r2SCAN, under hydrostatic pressure predicts that Be$_4$Ga$_2$Ge$_3$N$_{10}$Si (space group C2, #5) has a bulk modulus under hydrostatic pressure of 211 GPa.

r2SCAN, under hydrostatic pressure gives Si$_3$Tc$_2$Zn (space group Amm2, #38) a bulk modulus under hydrostatic pressure of 219 GPa.

r2SCAN, under hydrostatic pressure predicts that antiperovskite AuORb$_3$ (space group Pm$\bar{3}$m, #221) has a bulk modulus under hydrostatic pressure of 18 GPa.

r2SCAN+U, under hydrostatic pressure predicts that Cu$_7$LuO$_{12}$ (space group Im$\bar{3}$, #204) has a bulk modulus under hydrostatic pressure of 209 GPa.